First-principles data

reactant complex of the gas-phase ligand exchange BCl3 + Si(CH3)3(N(CH3)2) → BCl2N(CH3)2 + SiCl(CH3)3, in the singlet electronic state by ωB97X-D3(BJ) => Si–Cl separation for the bond created by the reaction 3.29 Å, Si–Cl Mayer BO (bond made in the reaction) 0.06
protonolysis reaction SiH2ClN(CH3)2(g) + HCl(g) → SiHCl2N(CH3)2(g) + H2(g) by ωB97X-D3(BJ) => Si–Cl internuclear separation for the new bond in the first-listed product 2.04 Å, Mayer bond order of the first product's new silicon–chlorine bond 1.17, Hirshfeld charge q(Si) in the first product 0.37 e, r(H-H) for the newly formed bond in product 2 0.76 Å, order of the new H–H bond in the second reaction product from Mayer analysis 1.00
transition state of the gas-phase oxidative addition Rh(C2H4)2(acac) + SiH2Cl2 → Rh(SiH2Cl)(C2H4)2(acac)Cl, singlet path; acac: acetylacetonate by ωB97X-D3(BJ) => breaking silicon–chlorine bond distance 2.24 Å, Mayer bond order (MBO) of the Si–Cl bond being broken 0.73, length of the developing rhodium–silicon bond 2.50 Å, Rh–Si Mayer bond order (forming bond) 0.56, length of the developing rhodium–chlorine bond 2.42 Å, Rh–Cl Mayer bond order (forming bond) 0.53
gas-phase oxidative addition Rh(hfac)(CO) + SiH2Cl2 -> Rh(SiH2Cl)(hfac)Cl(CO) (hfac = hexafluoroacetylacetonate), hfac: hexafluoroacetylacetonate by ωB97X-D3(BJ) => Si···Cl distance for the cleaved bond in the product 2.63 Å, Mayer bond order of the broken Si-Cl bond in the product 0.28, interatomic distance R(Rh-Si) of the newly created bond in the product 2.29 Å, Rh-Si Mayer BO (bond formed, product) 0.89, interatomic distance R(Rh-Cl) of the newly created bond in the product 2.29 Å, Rh-Cl Mayer BO (bond formed, product) 0.90
gas-phase formation of VO(SiCl3)Cl2 and SiCl4 from VOCl3 and Si2Cl6 by silylation by ωB97X-D3(BJ) => r_Si–Cl (new bond in product 2) 2.02 Å, Mayer bond index for the Si-Cl bond formed in the second product 1.25, q(Si) (Hirshfeld, second product) 0.34 e
the gas-phase protolysis SiHCl2I + HI → SiHClI2 + HCl by ωB97X-D3(BJ) => distance between the Si and Cl atoms of the reacting bond in the first reactant 2.03 Å, BO_Mayer(Si–Cl) of the reacting bond in reactant 1 1.22, Hirshfeld charge q_Si in reactant 1 0.30 e, length of the reacting H–I bond in the second reactant 1.61 Å, Mayer bond order of the reacting H-I bond in the second reactant 0.99
transition structure for formation of SnHCl and SiCl(CH3)3 via gas-phase ligand exchange of SnCl2 with SiH(CH3)3, singlet reaction channel by ωB97X-D3(BJ) => length of the developing silicon–chlorine bond 2.46 Å, Si–Cl Mayer bond order (forming bond) 0.52
transition state of the gas-phase ligand exchange SnCl2 + Si(CH3)3(N(CH3)2) → Sn(N(CH3)2)Cl + SiCl(CH3)3, singlet reaction channel by ωB97X-D3(BJ) => length of the developing silicon–chlorine bond 2.25 Å, Si–Cl Mayer bond order (forming bond) 0.71